{"compound": "orthorhombic Ti4CN", "space_group": "Pmma, no. 51", "system": "m/n superlattice, m = 2, n = 2", "method": "BEEF-vdW", "V/N [Å³ per atom]": 13}
{"compound": "monoclinic Hg2Ge2SeS", "space_group": "P2_1/m, no. 11", "system": "m/n superlattice, m = 2, n = 2", "method": "DFT (PBEsol)", "mean S–neighbor distance (4 nearest neighbors) [angstrom]": 2.606}
{"compound": "hexagonal Ni2C", "space_group": "P6_3/mmc, no. 194", "method": "HSEsol", "DOS within ~0.4 eV of EF [states/eV per atom]": 0.169}
{"compound": "tetragonal La2Lu2SiGeO", "space_group": "I4mm, no. 107", "system": "m/n superlattice, m = 1, n = 1", "method": "SevenNet-l3i5 (machine-learned potential)", "bulk modulus B [GPa]": 93}
{"compound": "trigonal Ga2SbAs", "space_group": "P3m1, no. 156", "system": "m/n superlattice, m = 1, n = 1", "method": "r2SCAN meta-GGA", "DOS within ~0.4 eV of EF [states/eV per atom]": 0.035}
{"compound": "trigonal TiVMo2Se4Te4", "space_group": "P3m1, no. 156", "system": "m/n superlattice, m = 1, n = 1", "method": "r2SCAN+rVV10", "V/N [Å³ per atom]": 24}
{"compound": "orthorhombic PtPdNiAl", "space_group": "Pmmm, no. 47", "method": "HSE06 hybrid DFT", "net magnetization [μ_B/atom]": 0.2}
{"compound": "tetragonal Pd4Ag2ZnHg", "space_group": "P4/mmm, no. 123", "system": "m/n superlattice, m = 1, n = 1", "method": "HSE12s", "remark": "doubtful: it relaxed to a cell whose proportions differ from the given one's by over 8%", "DOS within ~0.4 eV of EF [states/eV per atom]": 0.215}
{"compound": "monoclinic CsKAu2Cl8", "space_group": "C2, no. 5", "system": "m/n superlattice, m = 1, n = 1", "method": "HSE06 hybrid DFT", "density [g cm⁻³]": 3.638, "average nearest-neighbor distance ⟨dNN⟩ [angstrom]": 2.494, "lattice parameter a [angstrom]": 12.74, "length of lattice vector b [angstrom]": 5.940, "lattice parameter c [angstrom]": 10.47, "angle β between the conventional lattice vectors a and c [deg]": 101.8}
{"compound": "NbWIr6", "space_group": "P-6m2", "system": "1 + 1 superlattice", "method": "MACE-MPA-0 (machine-learned potential)", "Hill shear modulus [GPa]": 190.9, "E_VRH [GPa]": 492.6, "frequency of the highest optical mode at Γ in the computed cell [1/cm]": 199.7, "Poisson's ratio (Hill)": 0.290, "longitudinal sound velocity vl (polycrystalline) [km s⁻¹]": 5.696, "polycrystalline transverse sound velocity [km s⁻¹]": 3.096}
{"compound": "tetragonal Ni2MnFe", "space_group": "P4/mmm, no. 123", "system": "m/n superlattice, m = 1, n = 1", "method": "r2SCAN-L", "remark": "not the ground state", "DOS within ~0.4 eV of EF [states/eV per atom]": 1.089, "spin polarization near the Fermi level [%]": 16.26, "largest atomic spin magnetic moment [μ_B]": 2.785}
{"compound": "LiMgYAg", "space_group": "Pmm2", "system": "2 + 2 superlattice", "method": "PET-OMAD-S (machine-learned potential)", "formation energy [eV/atom]": -0.1}